Computed values

When CdBeSSe (space group Pmn21) (+2.4% biaxial strain in the (001) plane) is calculated with DD-r2SCANH, the theoretical minimum direct energy gap is 3.458 eV. When trigonal HfMo4Ta (space group No. 164) is calculated with r2SCAN, the E_f is -0.04 eV per atom. When orthorhombic Al3RhTiW (space group No. 38) is calculated with PBEsol (remark: without LO-TO splitting), the top zone-centre optical mode is 379 cm⁻¹. We ran PBEsol on tetragonal LiO2Y (space group No. 141) and found that its conduction-band effective mass is 0.48 m_0. We ran r2SCAN-L on cubic Au2InPd (space group No. 216) and found that its electronic DOS in a window of about ±0.2 eV centered on the Fermi energy is 0.334 states/eV per atom, its mean Fermi speed is 11.45 10⁵ m/s and its total energy with respect to the P4/mmm structure is 27.24 meV/atom. When orthorhombic Br2Cl2F4KRb3 (space group No. 38) is calculated with PBEsol, the conduction-band effective mass is 1.19 m_0. We ran HSE06 on cubic Ni2SnZr (space group No. 225) and found that its theoretical band gap Eg is 0.00 eV. Measurements on it find a band gap of 0 eV (Heusler, a metal, no gap). We ran HSE06 on monoclinic Ca4Mg2STe5 (space group No. 12) (remark: doubtful) and found that its conduction-band effective mass is 0.38 m_0. We ran HSEsol on InSn (space group I41/amd) and found that its atomic volume is 25.9 Å3/atom. We ran PBEsol on tetragonal ordered Hf0.75Zr0.25O2 (space group No. 115) (ε_biax = -0.75% in the (100) plane) and found that its cell parameter along the c axis is 10.26 Å, its density ρ is 9.590 g/cm³, its mean nearest-neighbour distance is 2.064 Å, its min. Hf–1NN distance is 2.058 Å, its longest center-to-vertex distance in the Hf coordination polyhedron is 2.071 Å and its out-of-plane strain ε⊥ for the (100) orientation is 0.606 %. When Hg2GeTe4 (space group I-4) (+2.25% shear strain between [001] and [100]) is calculated with vdW-DF3-opt1, the total energy per atom referenced to zero strain is 0.939 meV/atom and the shearing stress is 0.418 GPa. When CrMo2Os6Si3 (space group Immm) (on the lattice of CrMo2Fe6Si3) is calculated with LDA, the electronic DOS in a window of about ±0.4 eV centered on the Fermi energy is 0.634 states/eV per atom, the spin polarisation in the vicinity of the Fermi level is 10.66 % and the highest spin magnetic moment among all atomic sites is 1.216 Bohr magnetons.